Calculated properties

We ran r2SCAN on an excess argon atom in a-TaN (in one cell, at the most stable site, with nearby atoms N 2.69, N 2.74, N 2.74, N 2.75, N 2.78, N 2.80, Ta 2.93, Ta 2.94, Ta 2.98, N 3.09, Ta 3.09, Ta 3.10, Ta 3.13, Ta 3.35, Ta 3.36, Ta 3.42 Å away) (remark: a most stable site has a host atom moved to another place, and a lower one may have been missed; a learned potential made the glass) and found that its vibrational frequency of Ar in the fixed host (lowest of three modes) is 194 cm⁻¹, its vibrational frequency of Ar in the fixed host (middle of three modes) is 201 cm⁻¹ and its vibrational frequency of Ar in the fixed host (highest of three modes) is 265 cm⁻¹.